Computed values

## amorphous InGaZnO4 of low density (5.53 g/cm³), O atom (bonded to 1 Ga and 3 Zn; 3.05 Å from the defect) at an O vacancy holding two H (charge +2; as one H on metal and a hydroxyl; the missing O was bonded to 1 In, 1 Ga and 1 Zn; nearest metals Zn at 1.9 Å, In at 2.1 Å, Ga at 2.7 Å, Zn at 3.4 Å and Zn at 3.4 Å)
LAK on r2SCAN geometries results
remark: such values missed their lab check; a learned potential made the glass
quadrupole coupling C_Q of ¹⁷O: -2.44 MHz